Within r2SCAN+rVV10, ordered Cs0.5K0.5CuI2 (I222, orthorhombic) is found to have a minimum copper–iodine bond distance d_min of 2.43 angstrom, a minimum potassium–iodine bond distance d_min of 3.46 angstrom and a minimum cesium–iodine bond distance d_min of 3.74 angstrom.

Within r2SCAN+U, AgCoIrO6 (P-31c) is found to have a minimum cobalt–oxygen bond distance d_min of 1.87 angstrom, a minimum iridium–oxygen bond distance d_min of 1.90 angstrom and a minimum silver–oxygen bond distance d_min of 2.24 angstrom.

CaIn4Ga2 (P4/nbm, tetragonal) was studied in r2SCAN, where its shortest Ga–Ga distance equals 2.44 angstrom, its minimum indium–gallium bond distance d_min equals 2.79 angstrom and its minimum calcium–indium bond distance d_min equals 3.37 angstrom.

Within r2SCAN, SrAuIn2Ge (I4mm, tetragonal) is found to have a minimum gold–germanium bond distance d_min of 2.52 angstrom, a minimum gold–indium bond distance d_min of 2.80 angstrom and a minimum strontium–germanium bond distance d_min of 3.43 angstrom.